Simulation summary

Compound	Case	Method	Remark	ΔE_rxn of passivation at EF = (Ec + Ev)/2 of bixbyite In2O3 (reference: F2 molecules, negative = exothermic) [eV]	Passivation reaction energy (negative if exothermic) from HF, releasing 1/2 H2 (Fermi level at mid-gap of bixbyite In2O3) [eV]
an O vacancy with added F near the interface of amorphous Al2O3 on bixbyite In2O3(001)	0.1 Å into the amorphous Al2O3 from interface 1	HSE06	one site in one model; a nearby site is lower; a lower state of another sort isn't counted; a lower structure may be missing; not checked against measurements	-3.19	-0.29